Formula  Symmetry  Functional  Result
Cu3Ti2Ta2O12  C2/m  r²SCAN+U  formation energy from the elements -2.46 eV atom⁻¹
NaCa6Mn7Te14  P-3  r2SCAN  ρ 5.09 g/cm³; signed distance to the hull of all other phases (positive above) 76 meV/atom; atomisation energy per atom 3.54 eV atom⁻¹; density of states at the Fermi level 0.24 per eV per atom